DFT (r2SCAN) predicts that H interstitial in an amorphous In-Si mixed oxide (In:Si = 5:1 by moles of metal) (averaged over all O with 2 In and 1 Si nearest neighbours) (remark: a learned potential made the glass; not checked against measurements) has an energy relative to the average O site (charge +1) of 0.25 eV.
DFT (r2SCAN) gives H interstitial in an amorphous In-Ti mixed oxide (In:Ti = 5:1 by moles of metal) (average over O sites having 4 In–O bonds) (remark: a learned potential made the glass; not checked against measurements) an energy relative to the average O site (charge +1) of 0.11 eV.
DFT (r2SCAN) predicts that H_i defect in amorphous In-W-Zn oxide, cation ratio In:W:Zn = 3:1:2 (averaged over all O with 1 In and 3 Zn nearest neighbours) (remark: a learned potential made the glass; not checked against measurements) has an energy relative to the average O site (charge +1) of -0.16 eV.